PET-OMat-S (machine-learned potential) predicts that bismuth replacing germanium (site 1 of 5) in Sn₃Si₃CGe₅ (Cm, No. 8) (substituted fraction x = 1/15) has a substitution energy of 1.15 eV.

r²SCAN+rVV10 gives tantalum replacing tin in Ba₃Sn₂O₇ (I4/mmm, No. 139) (substituted fraction x = 1/4) (remark: doubtful: it includes the strain energy of another functional's geometry) a substitution energy of -2.98 eV.